r2SCAN with HSE06 band edges run on VPt3/AlGaN2(0001) contact (remark: this method failed its lab check) finished: n-type SBH = 1.52 eV, p-type SBH = 2.67 eV
r2SCAN with HSE06 band edges run on TaB/6H-SiC(000-1) contact (remark: this method failed its lab check) finished: n-type SBH = 1.19 eV, p-type SBH = 1.72 eV
r2SCAN+rVV10 run on rhombohedral trifluoride-structured AlF3(11−20) with a Ga(010) overlayer finished: equilibrium interface separation deq = 1.70 Å
r2SCAN+rVV10 with HSE06 band edges run on NdHg(100) (Pm-3m)/SnO(001) (P4/nmm) contact (remark: this method failed a lab check: a barrier's change between two metals on one substrate; 4f levels left out) finished: n-type SBH = -0.20 eV, p-type SBH = 0.44 eV
dielectric-dependent PBE0 run on amorphous Mg0.9Al0.1O1.05 on GaN (remark: a learned potential made the glass) finished: calculated electronic band gap of the insulating layer = 5.724 eV
r2SCAN+rVV10 with HSE06 band edges run on P4/nmm SrHCl(001) on R3m MoS2(0001) finished: valence band offset ΔEv (positive if lower in MoS2) = -1.36 eV, conduction band offset ΔEc (positive if lower in MoS2) = 2.27 eV
HSE06 hybrid DFT run on S incorporated on As or P sites at the In0.5Al0.5As/InP(001) heterojunction interface, 1.43×10¹⁴ atoms/cm² finished: E_rel (P site, InP interior, main interface site = 0) = 0.00 eV, total energy with the impurity replacing P in the fourth atomic layer of InP minus that with it at the main interface site = 0.00 eV, energy change on moving the impurity from the main interface site to the P site in the second atomic layer of InP = 0.00 eV, E_rel (As site, In0.5Al0.5As interior, main interface site = 0) = 0.06 eV
r2SCAN+rVV10 with HSE06 band edges run on Sc2Te3(001) (Fddd)/K2Te(110) (Fm-3m) heterojunction finished: valence band offset ΔEv (positive if lower in K2Te) = 0.91 eV, conduction band offset ΔEc (positive if lower in K2Te) = -1.54 eV
r2SCAN meta-GGA run on Ge on (001)-oriented Si0.25Ge0.75 with C occupying Ge or Si lattice sites at the interface, 0.79×10¹⁴ atoms/cm² (remark: the alloy is an ordered stand-in) finished: impurity segregation energy (interface minus bulk Si0.25Ge0.75) = -0.03 eV, interfacial segregation energy (Ge bulk reference) = -0.12 eV, change in the band offsets of Ge relative to Si0.25Ge0.75 = 0.00 eV
r2SCAN+rVV10 run on P4/mmm MnPt(101) on R-3 CaSnO3(0001) (remark: this method failed a lab check: work of separation) finished: interface separation energy = 0.90 J m⁻²
r2SCAN+rVV10 run on Cmcm ScGe2(021) on Pnma Sn2S3(101) (remark: this method failed a lab check: work of separation) finished: interface separation energy = 0.43 J m⁻²
r2SCAN with HSE06 band edges run on RuGa/AlN(0001) contact (remark: this method failed its lab check) finished: n-type SBH = 2.50 eV, p-type SBH = 3.11 eV
HSE06 hybrid DFT run on KCl [Fm-3m] finished: calculated Eg = 6.6 eV [measured: band gap = 8.68 eV (from Wannier series limit, n=1 and 2 lines, optical exciton series)]
r2SCAN+rVV10 run on Ta(110) contact to ML GaSe (remark: the sheet didn't stay whole) finished: unrelaxed work of separation W_sep = 4.773 J m⁻², interfacial separation d_int = 1.92 Å, contact work function = 4.976 eV, ΔE_vac on adding the sheet = 0.095 eV
r2SCAN+rVV10 with HSE06 band edges run on Ti2AlC(0001) (P63/mmc)/Ba3P2O8(0001) (R-3m) contact (remark: this method failed a lab check: a barrier's change between two metals on one substrate) finished: n-type SBH = 0.84 eV, p-type SBH = 6.22 eV
r2SCAN+rVV10 run on I-42m Zr3GeO8(001) on Im-3m Mo(100) (remark: an idealized interface; this method failed its lab check) finished: static (relaxed-ion) inverse interfacial capacitance = -0.1 m²/F, additional equivalent oxide thickness (EOT) including ionic relaxation = 0.0 Å
HSE06 + SOC run on AlSb–CdSTe (Te fraction 0.375) heterointerface, coherently strained to (110)-oriented GaSb finished: valence band offset ΔEv (positive if lower in CdS0.625Te0.375) = 0.961 eV, calculated energy gap of AlSb = 1.433 eV, calculated energy gap of CdS0.625Te0.375 = 1.285 eV
r2SCAN with HSE06 band edges run on ScGa2/GaAs(001) contact (remark: this method failed its lab check) finished: n-type SBH = 0.47 eV, p-type SBH = 0.76 eV
r2SCAN+rVV10 with HSE06 band edges run on Ti9Se2(100) (Pbam)/KDyS2(0001) (R-3m) contact (remark: this method failed a lab check: a barrier's change between two metals on one substrate; 4f levels left out) finished: n-type SBH = 0.04 eV, p-type SBH = 3.12 eV
r2SCAN+rVV10 run on BaNb2O6(010) (C2221)/La2Zr2O7(110) (Fd-3m) interface finished: interface separation energy = 1.42 J m⁻², minimum distance across the interface d_min = 2.01 Å, interfacial dipole = 1.09 eV
r2SCAN+rVV10 with HSE06 band edges run on Co(0001) contact to ML GaS (remark: this method failed a lab check: a barrier's change between two contacts, against spectra) finished: n-type SBH = 0.635 eV, p-type SBH = 2.639 eV
r2SCAN+rVV10 run on P63/mmc Os(0001) on P-3m1 PtTe2(0001) finished: interface separation energy = 1.96 J m⁻², minimum distance across the interface d_min = 2.64 Å, contact potential Vc = 1.02 eV
r2SCAN+rVV10 run on TiO2(101) (rutile type) with a Rh(001) overlayer (remark: this method failed a lab check: a work of adhesion's change between two substrates) finished: work of interfacial separation per unit area = 1.97 J m⁻², work of adhesion (limited to the metal's work of cohesion) = 1.97 J m⁻², wetting angle = 111 °
r2SCAN with hybrid band edges run on Si0.9Zr0.1O1.22N0.52 deposited on 4H-SiC (remark: a learned potential made the glass; this method failed a lab check: barrier for electrons) finished: conduction-band offset ΔEc (Si0.9Zr0.1O1.22N0.52 relative to 4H-SiC) = 2.279 eV
r2SCAN+rVV10 run on Tc(10-11) (P63/mmc)/Rh2O3(100) (Pbcn) interface finished: minimum distance across the interface d_min = 2.04 Å, interfacial dipole = 0.48 eV
r2SCAN+rVV10 with HSE06 band edges run on AgAlTe2(101) (I-42d)/HfSe3(001) (P21/m) heterojunction finished: valence band offset ΔEv (positive if lower in HfSe3) = 0.32 eV, conduction band offset ΔEc (positive if lower in HfSe3) = 1.45 eV
HSE06 hybrid DFT run on Mg in place of Ge or Si at the interface of Si0.5Ge0.5 on Si(001), 1.69×10¹⁴ per cm² (remark: the alloy is an ordered stand-in) finished: energy change on moving the impurity from the main interface site to a substitutional site in the silicon interior = 0.53 eV, energy change on moving the impurity from the main interface site to the Ge site in the second atomic layer of Si0.5Ge0.5 = 0.13 eV, energy change on moving the impurity from the main interface site to the Si site in the second atomic layer of Si0.5Ge0.5 = 0.00 eV, E_rel (Si site, Si0.5Ge0.5 interior, main interface site = 0) = -0.06 eV
r2SCAN+rVV10 with HSE06 band edges run on Ba3V2O8(0001) (R-3m)/SnSe2(0001) (P-3m1) heterojunction finished: valence band offset ΔEv (positive if lower in SnSe2) = 0.17 eV, conduction band offset ΔEc (positive if lower in SnSe2) = 4.24 eV
r2SCAN with HSE06 band edges run on V4As3/Si(111) contact (remark: this method failed its lab check) finished: n-type SBH = 0.64 eV, p-type SBH = 0.48 eV
r2SCAN with HSE06 band edges run on ZrGe2/H-terminated diamond(001) contact (remark: this method failed its lab check) finished: n-type SBH = 4.89 eV, p-type SBH = 0.40 eV
r2SCAN meta-GGA run on crystalline W3NbC4 on ZrO2 (remark: a learned potential made the glass) finished: workfunction of the detached gate metal = 3.970 eV, unrelaxed work of separation = 1.744 J m⁻²
r2SCAN+rVV10 with HSE06 band edges run on Tc(10-11) (P63/mmc)/Cu3PSe4(010) (Pmn21) contact (remark: this method failed a lab check: a barrier's change between two metals on one substrate) finished: n-type SBH = 0.69 eV, p-type SBH = 0.38 eV